[HSE06] TcHfLa2O7 (C222_1): calculated band gap = 3.07 eV
[r2SCAN+U] MgSc2O4 (P-1): formation energy = -3.61 eV per atom